ZnGaON [Pna2₁], temperature: 300 / Boltzmann equation in PET-MAD, on a structure that the potential relaxed and DFT didn't / average phonon thermal conductivity at room temperature from Boltzmann transport with an ML potential 30.68 W m⁻¹ K⁻¹ / MLIP-BTE lattice thermal conductivity κ_L in the best-conducting direction at room temperature 32.80 W m⁻¹ K⁻¹ / lowest directional lattice thermal conductivity at room temperature from the Boltzmann transport equation with a machine-learning interatomic potential 29.06 W m⁻¹ K⁻¹ / anisotropy factor κ_lat(max)/κ_lat(min) at room temperature from the BTE with MLIP force constants 1.13 / isotopically pure mean κ_L at room temperature (MLIP, BTE) 31.74 W m⁻¹ K⁻¹ / phonon ⟨Γ/ω⟩ at room temperature (MLIP, BTE) 1.11 %
Lu₂Br₅F [C2], temperature: 300 / Boltzmann equation in PET-MAD, on a structure that the potential relaxed and DFT didn't / average phonon thermal conductivity at room temperature from Boltzmann transport with an ML potential 0.59 W m⁻¹ K⁻¹ / MLIP-BTE lattice thermal conductivity κ_L in the best-conducting direction at room temperature 0.70 W m⁻¹ K⁻¹ / lowest directional lattice thermal conductivity at room temperature from the Boltzmann transport equation with a machine-learning interatomic potential 0.52 W m⁻¹ K⁻¹ / anisotropy factor κ_lat(max)/κ_lat(min) at room temperature from the BTE with MLIP force constants 1.33 / isotopically pure mean κ_L at room temperature (MLIP, BTE) 0.59 W m⁻¹ K⁻¹ / phonon ⟨Γ/ω⟩ at room temperature (MLIP, BTE) 3.20 %
AgGaSi2AsP3 [P1], temperature: 300, grain: 50 / Boltzmann equation in PET-MAD, on a structure that the potential relaxed and DFT didn't / average phonon thermal conductivity at room temperature from Boltzmann transport with an ML potential 8.29 W m⁻¹ K⁻¹ / isotopically pure mean κ_L at room temperature (MLIP, BTE) 8.38 W m⁻¹ K⁻¹ / phonon ⟨Γ/ω⟩ at room temperature (MLIP, BTE) 0.97 % / ratio of coherences' conductivity κ_C to total lattice thermal conductivity at room temperature (Boltzmann equation, machine-learned force field) 0.82 % / proportion of heat-carrying phonon scattering due to 4-phonon interactions at room temperature (Peierls-Boltzmann equation, machine-learning force field) 7.2 % / thermal-conductivity-weighted median phonon mean free path at room temperature from the BTE with a machine-learning interatomic potential 153.6 nm
Cs₆K₄Zn₄Sn₄Te₁₇ [R3m], temperature: 300 / Boltzmann equation in PET-MAD, on a structure that the potential relaxed and DFT didn't / average phonon thermal conductivity at room temperature from Boltzmann transport with an ML potential 0.19 W m⁻¹ K⁻¹ / MLIP-BTE lattice thermal conductivity κ_L in the best-conducting direction at room temperature 0.19 W m⁻¹ K⁻¹ / lowest directional lattice thermal conductivity at room temperature from the Boltzmann transport equation with a machine-learning interatomic potential 0.18 W m⁻¹ K⁻¹ / anisotropy factor κ_lat(max)/κ_lat(min) at room temperature from the BTE with MLIP force constants 1.09 / isotopically pure mean κ_L at room temperature (MLIP, BTE) 0.19 W m⁻¹ K⁻¹ / phonon ⟨Γ/ω⟩ at room temperature (MLIP, BTE) 7.30 %